{"formula": "polar Pca2₁ ZrO2 with cation-site fractions of 12.5% Gd and 12.5% Ta", "case": "stress-free, one Zr24Gd4Ta4O64 SQS, monodomain, 1 = long axis, 3 = polarization direction with fluorite as the nonpolar reference", "xc": "DFT-PBEsol", "remark": "not checked against measurements; uncertain, as one strain is very soft", "piezo coefficient d33 [pm/V]": -3.6, "piezo coefficient d31 [pm/V]": -3.8, "piezo coefficient d32 [pm/V]": -2.5, "piezo coefficient d15 [pm/V]": -3.9, "piezo coefficient d24 [pm/V]": 10.9}
{"formula": "In2O3 in the amorphous phase", "case": "In atom (with a share of the trapped electrons; neighbours O at 2.05, 2.20, 2.30 and 2.50 Å; nearest metal In at 2.90 Å; 3.86 Å from the defect) at interstitial H (charge -1; as a hydroxyl; nearest metals In at 2.7 Å, In at 2.9 Å, In at 2.9 Å, In at 3.0 Å and In at 3.2 Å)", "xc": "LAK on r²SCAN geometries", "remark": "such values missed their lab check, which had only other elements; a learned potential made the glass; the structure isn't a minimum in HSE06; it may ionize in a larger cell; metals trap two of the electrons, and in HSE06 such forms are almost never as stable as charge +1; includes a lasting rearrangement of the glass", "C_Q(¹¹⁵In) [MHz]": -358, "quadrupolar asymmetry": 0.32}
{"formula": "amorphous SiO2 with 4.1 OH groups/nm²", "case": "Al atom (bonded to 2 C and Cl, and to O of the surface) of intact adsorbed AlMe2Cl, surface coverage 0.69 nm⁻²", "xc": "PBEsol ΔSCF on r²SCAN+rVV10 geometries", "remark": "its lab check passed, but had no case like this; one small patch, and a learned potential made the glass; the surface is metastable, as it has a lower form; its calibration, in a metal, may not carry over", "binding energy E_b of the aluminum 2p3/2 level with respect to the vacuum level of the surface without adsorbates (calibrated to one measured line) [eV]": 78.72}
{"formula": "low-density non-crystalline InGaZnO4 (mass density 5.53 g/cm³)", "case": "Zn atom (bonded to 4 O; 3.48 Å from the defect) at an O vacancy (charge +2; the missing O was bonded to 1 In, 2 Ga and 1 Zn; nearest metals In at 2.4 Å, Ga at 2.5 Å, Zn at 2.5 Å, Ga at 2.7 Å and Ga at 3.3 Å)", "xc": "HSE06 on r²SCAN geometries", "remark": "such values missed their lab check; a learned potential made the glass", "C_Q(⁶⁷Zn) [MHz]": 30.6}
{"formula": "OH/H-terminated GaN(10-10) (one OH per surface Ga, one H per surface N)", "case": "etch step *Ga + *OH + HI(g) → *Ga-I + H2O(g) (HI turning OH into H2O), computational cell spanning 0.99 nm² in the surface plane", "xc": "r²SCAN+rVV10", "remark": "not checked against measurements; a higher saddle may lie on the way; no saddle was found", "activation energy E_a referenced to the path's starting point [eV]": 0.43, "effective barrier (largest energy rise from an earlier to a later state along the pathway, including desorption) [eV]": 0.43}
{"formula": "silicon (100) surface in the 2×1 reconstruction with one fluorine atom at each end of every dimer", "case": "etch step F2(g) → F (on a further Si and a further Si) + F (on a further Si), with the surface's Si-Si parted (the first reaction of F2 near the Sn-Si back bond of (*Si)SnF3; once the site has reacted with 2 F2; Sn in place of the reacting Si atom), computational cell spanning 1.18 nm² in the surface plane", "xc": "r²SCAN+rVV10", "remark": "not checked against measurements", "E_ads of the reactant (negative if bound) [eV]": -0.17, "energy change on forming the product from the separated reactants [eV]": -5.85}
{"formula": "surface reaction Al(CH3)2* + TiBr4* ⟶ Al(CH3)2Br* + TiBr3* on the Al-terminated Al3Ti(110) slab", "xc": "RPBE//rev-vdW-DF2", "remark": "this method puts whole depositions too far uphill; the program warned about an electronic state; an adsorbate has partly split", "ΔE_r (each adsorbed species calculated separately) [eV]": 0.17}
{"formula": "the gas-phase reaction Si(CH2SiMe3)(OMe)3 → Si(OMe)3 + CH2SiMe3", "xc": "a collision-limit estimate on PBE0-D3(BJ)", "remark": "not checked against measurements", "log10 of the upper limit to the high-pressure-limit rate constant (s⁻¹) at 200 °C": -23.0, "log10 of the upper limit to the high-pressure-limit rate constant (s⁻¹) at 300 °C": -15.4, "log10 of the upper limit to the high-pressure-limit rate constant (s⁻¹) at 400 °C": -10.0}
{"formula": "amorphous Al2O3 with 7.2 OH per nm²", "case": "reaction [CH3O3S]* + Mo(CO)6 → [CH3O3S]Mo(CO)5* + CO at a full inhibitor layer of methanesulfonic acid (bound by MeSO3H + OH* → CH3SO3* + H2O; 3.6 per nm²), less one molecule per cell,, 1.11 nm² cell, gas at 10 Pa", "xc": "transition-state theory on rev-vdW-DF2//r²SCAN+rVV10", "remark": "not checked against measurements; one patch of a glass that a learned potential made; the slab has a lower form; with estimated vibrations", "Arrhenius activation energy for reaction from the adsorbed state (250 °C) [eV]": 1.39, "log10[k(250 °C)/s⁻¹] for the adsorbed precursor state reacting": -0.6, "base-10 logarithm of the reverse rate coefficient in s⁻¹ at 250 °C": 8.2, "lg of the reactive collision probability at the surface at 250 °C": -13.1}
{"formula": "H transfer from adsorbed EtCpH to the Mo(110) surface to form adsorbed EtCp", "case": "EtCpH: 1-ethylcyclopentadiene", "xc": "r²SCAN+rVV10//rev-vdW-DF2", "remark": "not checked against measurements", "ΔE_r (each adsorbed species calculated separately) [eV]": -0.75}
{"formula": "AlCl/Rh(211)", "case": "1.07 nm² of surface per periodic cell", "xc": "rev-vdW-DF2", "φ (coverage 7.5 nm⁻²) [eV]": 5.27, "Δq_Bader per adsorbate (mean, negative for electron gain) at 7.5 nm⁻² [e]": 1.13, "φ (coverage 9.4 nm⁻²) [eV]": 5.13, "Δq_Bader per adsorbate (mean, negative for electron gain) at 9.4 nm⁻² [e]": 1.13, "φ (coverage 11.2 nm⁻²) [eV]": 5.81, "Δq_Bader per adsorbate (mean, negative for electron gain) at 11.2 nm⁻² [e]": 1.16}
{"formula": "4H-SiC", "sg": "P63mc", "case": "interstitial N next to interstitial N, 4H polytype, charge 0, C1 symmetry, local vibrational mode: the 5th highest of 5 found about its light atoms, in a phonon gap", "xc": "DFT-r2SCAN", "remark": "its lab check passed, but had no case like this", "ν_harm [cm⁻¹]": 709, "harmonic wavenumber ν̃ with both of the defect's nitrogen-14 atoms replaced by nitrogen-15 [cm⁻¹]": 706}
{"formula": "gas-phase negative ion formation via e⁻ + RhOI2 → RhI2 + O⁻", "xc": "CCSD(T)//ωB97X-D3(BJ)", "remark": "not checked against measurements; some of this molecule's thresholds have a large triples correction; a ground state's spin is unsure", "thermodynamic energy threshold E_thr at 0 K [eV]": 2.51}
{"formula": "AlN", "sg": "P63mc", "case": "cleavage through a sheet of interstitial Li in the (10-10) plane, wurtzite structure, 1.62 Li per nm² or 1 per 4 primitive cells of the plane, neutral cell, cut between atomic planes 1.79 Å apart, with Al and N outermost on both sides", "xc": "DFT-r2SCAN", "remark": "on a k-mesh that may miss the band edges", "calculated energy gap E_g with the separation across the cleavage plane rigidly increased by 0.25 Å [eV]": 0.00, "calculated energy gap E_g with the separation across the cleavage plane rigidly increased by 0.45 Å [eV]": 0.00, "calculated energy gap E_g with the separation across the cleavage plane rigidly increased by 0.65 Å [eV]": 0.00, "calculated energy gap E_g with the separation across the cleavage plane rigidly increased by 0.9 Å [eV]": 0.00, "calculated energy gap E_g with the separation across the cleavage plane rigidly increased by 1.4 Å [eV]": 0.00, "calculated energy gap E_g with the separation across the cleavage plane rigidly increased by 2.2 Å [eV]": 0.00}
{"formula": "bare CoSi2(111), ending in a Si-Co-Si trilayer", "case": "Si atom (bonded to 2 H and 2 N) of intact adsorbed SiH2(NHtBu)2, coverage 0.91 per nm²", "xc": "r²SCAN+rVV10", "remark": "at best metastable, as a reacted form is lower", "Si-H bond distance [Å]": 1.48, "d_min(Si–N) [Å]": 1.70, "longest Si–N bond length [Å]": 1.83, "Δz above the uppermost heavy atom of the adsorbate-free surface [Å]": 2.8}
{"formula": "a single Mn adatom on Cu(100)", "xc": "r²SCAN+rVV10", "ΔE_ex (exchange with a surface atom) [eV]": -0.019}
{"formula": "the gas-phase reaction BH2(nPr) → BH + C3H8", "xc": "transition-state theory on CCSD(T)//PBE0-D3(BJ)", "remark": "not checked against measurements", "log10 of the high-pressure-limit rate constant in s⁻¹ at 200 °C": -29.1, "log10 of the high-pressure-limit rate constant in s⁻¹ at 300 °C": -21.7, "log10 of the high-pressure-limit rate constant in s⁻¹ at 400 °C": -16.4}
{"formula": "Ta(NMe2)5 adsorbed on a free monolayer of WSe2", "case": "coverage 0.66 per nm², intact", "xc": "rev-vdW-DF2//r²SCAN+rVV10", "remark": "not checked against measurements", "adsorption energy, negative when adsorption is favourable [eV]": -0.71}
{"formula": "a-Si3N4 with 4.3 NH2/nm² and 4.3 NH/nm²", "case": "reaction [C2F3O2]* + MoO2Cl2 → Cl* + [C2F3O2]MoO2Cl at a full inhibitor layer of CF3COOH (bound by CF3COOH + NH2* → C2O2F3* + NH3; 3.4 per nm²), less one molecule per cell,, lateral cell area 1.16 nm², under 10 Pa of gas", "xc": "transition-state theory on optB88-vdW//r²SCAN+rVV10", "remark": "not checked against measurements; its edge-sharing tetrahedra may be unusually reactive; one patch of a glass that a learned potential made; the slab has a lower form; with estimated vibrations", "log10[k(400 °C)/s⁻¹] for the adsorbed precursor state reacting": -1.9}
{"formula": "TiAl (titanium aluminide)", "sg": "P4/mmm, tetragonal", "case": "B_i defect, lowest-energy site, B coordinated by 2 Al and 4 Ti, B from B2H6 with H2 as by-product", "xc": "DFT-r2SCAN", "remark": "not checked against measurements; run without spin, though r2SCAN would give the crystal moments", "solution energy without ZPE correction [eV]": 0.20, "ZPE-corrected solution energy [eV]": -0.11}
{"formula": "the aqueous cleavage of the Si-H bond of Si(BH3⁻)(SiH3)(OH)-H (a cluster model of silicon with boron) by F⁻", "case": "3 further explicit waters, etchant at 1 mol/L, associative path", "xc": "ωB97M-V/SMD//B3LYP-D4", "remark": "this method missed its lab check; continuum solvation is poor at so high a charge", "gas-phase electronic contribution to the activation free energy at 25 °C [kJ mol⁻¹]": 293.0, "continuum solvation correction ΔΔG_solv to the free-energy barrier at 25 °C [kJ mol⁻¹]": -257.3, "zero-point energy contribution to the Gibbs free energy of activation at 25 °C [kJ mol⁻¹]": 11.8, "thermal enthalpy contribution to ΔG‡ at 25 °C [kJ mol⁻¹]": -3.6, "−TΔ‡S (25 °C) [kJ mol⁻¹]": 61.3}
{"formula": "reaction H2* + Cl* → HCl* + H* on Si-terminated C54-TiSi2(111)", "xc": "harmonic transition-state theory on RPBE//rev-vdW-DF2", "remark": "DFT didn't follow the whole path", "log10(k_f/s⁻¹) at 200 °C, per site at unit coverages": 0.3, "log10(k_f/s⁻¹) at 300 °C, per site at unit coverages": 1.9, "log10(k_f/s⁻¹) at 400 °C, per site at unit coverages": 3.0, "log10 of the reverse rate coefficient in s⁻¹ per surface site at 300 °C, for unit coverages of the reacting species": 9.1}
{"formula": "second intermediate in the aqueous cleavage of the Si-N bond of Si(OH)3-NHCH3 (a cluster model of SiCN) by water", "case": "3 further explicit waters, in pure water, associative path; at this point: adduct", "xc": "ωB97M-V/SMD//B3LYP-D4", "Wiberg bond order between the central Si and the leaving N": 0.40, "IAO charge on the central Si atom [e]": 1.85, "partial charge on the leaving nitrogen from intrinsic atomic orbital analysis [e]": -0.61}
{"formula": "clean TiN(100) surface", "case": "reaction [C2H6N]* + Ru(dmbd)(CO)3 → [C2H6N]Ru(dmbd)(CO)2* + CO (Ru(dmbd)(CO)3 = tricarbonyl(2,3-dimethylbutadiene)ruthenium) at a full inhibitor layer of bis(dimethylamino)dimethylsilane (bound by SiMe2(NMe2)2 → SiC4H12N* + C2H6N*; 1.1 per nm²), cell footprint 1.78 nm²", "xc": "optB88-vdW//r²SCAN+rVV10", "remark": "not checked against measurements; from a constrained structure, not a true saddle; its electronic state is in doubt", "transition-state energy relative to the separated reactants [eV]": 1.00, "activation barrier relative to the adsorbed state [eV]": 1.92}
{"formula": "SrCu", "sg": "P63/mmc", "case": "r2SCAN structure", "xc": "HSE06 + Boltzmann transport with a constant relaxation time", "remark": "the same calculation in r2SCAN missed its lab check on Hall coefficients for a constant mean free path; without dispersion, so weakly bound layers or chains may lie too far apart", "295 K ordinary Hall coeff. (low field, B along a, − for electrons, + for holes) [×10⁻¹⁰ m³/C]": -3.11, "low-field ordinary Hall coefficient R_H at 295 K for B ∥ c [×10⁻¹⁰ m³/C]": 3.16, "direction-averaged ordinary low-field Hall coefficient R_H at 295 K (negative for electrons) [×10⁻¹⁰ m³/C]": -1.02}
{"formula": "gaseous NsBu2⁺", "case": "singlet, rearranged, cation of: di-sec-butylaminyl radical", "xc": "ωB97X-D3(BJ)", "C-H distance (min.) [Å]": 1.097, "shortest C-C distance [Å]": 1.495, "C-N distance (min.) [Å]": 1.287}
{"formula": "one Ru atom adsorbed on a freestanding 1H-MoS2 monolayer bearing one upper-surface V_S, at 6% biaxial tension", "xc": "HSE06+rVV10 on r²SCAN+rVV10 geometries", "remark": "not checked against measurements; assumes that the spin changes freely; leaving the opening costs more", "penetration barrier from above, relative to the landing site [eV]": 0.33, "permeation barrier through the sheet from the lower side, relative to the adsorption site where the atom lands [eV]": 0.33}
{"formula": "polar orthorhombic (Pca21) Hf0.5Zr0.5O2 with Ga on 6.25% of the cation sites and Ta on 6.25% of the cation sites", "case": "stress-free, one quasi-random Hf14Zr14Ga2Ta2O64 cell, single domain, axis 1 the long one and 3 along the polarization as counted from fluorite", "xc": "DFT-PBEsol", "remark": "not checked against measurements", "piezo coefficient d33 [pm/V]": -2.1, "piezo coefficient d31 [pm/V]": -5.0, "piezo coefficient d32 [pm/V]": -2.2, "piezo coefficient d15 [pm/V]": -4.4, "piezo coefficient d24 [pm/V]": 10.5, "d33,f of a substrate-clamped film along the c axis [pm/V]": -4.21}
{"formula": "a-In–Ga–Zn–O with cation ratio In:Ga:Zn = 2:1:2", "case": "Zn atom (bonded to 4 O; 3.92 Å from the defect) at interstitial H (charge +1; as a hydroxyl; nearest metals Ga at 2.4 Å, In at 2.4 Å, In at 2.7 Å, Zn at 2.8 Å and Zn at 3.0 Å)", "xc": "HSE06 on r²SCAN geometries", "remark": "such values missed their lab check; a learned potential made the glass", "C_Q(⁶⁷Zn) [MHz]": 30.7}
{"formula": "monoclinic HfO2", "sg": "P21/c", "case": "Mo on Hf's site, charge 0, spin 1, about C1 symmetry, nucleus: Hf with 7 O at 2.04 to 2.25 Å, 3.41 Å from the atom with the most spin", "xc": "DFT-HSE06", "remark": "hardly checked against measurements for such a metal; the isotropic part lacks core polarization", "¹⁷⁷Hf principal hyperfine coupling constant (smallest in magnitude) [MHz]": 7.20, "hafnium-177 hyperfine interaction tensor eigenvalue with the middle absolute value [MHz]": 7.62, "principal component of A(¹⁷⁷Hf) with the largest absolute value [MHz]": 8.39}
{"formula": "aqueous cleavage of the Ge-Si bond of Ge(OSiH3)3-SiH3 (a cluster model of SiGe under its native oxide) by water", "case": "direct pathway with no adduct intermediate, in pure water, 3 extra water molecules treated explicitly", "xc": "B3LYP-D4/C-PCM", "remark": "this method missed its lab check; ωB97M-V's barriers for Ge and SiGe are far above those from measured etch rates", "Gibbs free energy increase at 25 °C between the two points that define the ωB97M-V barrier [kJ mol⁻¹]": 196.0}
{"formula": "gas-phase reaction Ni(tmeda)Cl2 → Ni(CH3N(CH2)CH2CH2N(CH3)CH3)Cl + HCl", "case": "tmeda: tetramethylethylenediamine", "xc": "transition-state theory on PBE0-D3(BJ) with Lindemann falloff", "remark": "the same calculation in ωB97M-V missed its lab check on main-group rates; the saddle lies below the separated products; a ground state's spin is unsure; a bond opens before this saddle, over an unknown barrier", "log k upper limit (base 10, k in s⁻¹) at 300 °C and 100 Pa N2": -5.3}